Computed values

According to r2SCAN+rVV10, Mo(CO)6 adsorbed on a full inhibitor layer of trichloro(propyl)silane (bound by Si(nPr)Cl3 + H* → SiC3H7Cl2* + HCl; 2.7 per nm²) on a-Al2O3 slab with 7.2 surface OH per nm² (1.11 nm² surface unit cell) (remark: one patch of a glass that a learned potential made; the slab has a lower form) has a d(O_ads–H_surf), shortest of 2.32 Å, a z(Mo, precursor) − z(top heavy atom, undisturbed layer) of -0.5 Å and a net Bader charge of the adsorbed molecule of -0.03 e. At the r2SCAN+rVV10 level, tricarbonyl(trimethylenemethane)ruthenium adsorbed on a full inhibitor layer of butyltrihydroxysilane (bound by Si(nBu)(OH)3 + NH2* → SiC4H11O3* + NH3; 3.4 per nm²), less one molecule per cell, on amorphous Si3N4 with 4.3×10¹⁴ cm⁻² NH2 and 4.3×10¹⁴ cm⁻² NH (1.16 nm² surface unit cell) (remark: one patch of a glass that a learned potential made; the reference layer relaxed to a lower form; the slab has a lower form) shows a d(O_ads–H_surf), shortest of 2.37 Å, a z(Ru, precursor) − z(top heavy atom, undisturbed layer) of -1.9 Å and a net Bader charge of the adsorbed molecule of -0.03 e. At the r2SCAN+rVV10 level, tetrakis(tert-butoxo)hafnium adsorbed on a full inhibitor layer of butylphosphonic acid (bound by BuPO3H2 + OH* → PC4H10O3* + H2O; 3.4 per nm²), less one molecule per cell, on a-SiO2 slab with 4.1 surface OH per nm² (1.45 nm² surface unit cell) (remark: one patch of a glass that a learned potential made; the slab has a lower form) shows a d(O_ads–H_surf), shortest of 2.25 Å, a smallest separation between an Hf atom of the molecule and an O atom of an inhibitor of 2.35 Å, a z(Hf, precursor) − z(top heavy atom, undisturbed layer) of -2.7 Å and a net Bader charge of the adsorbed molecule of 0.02 e.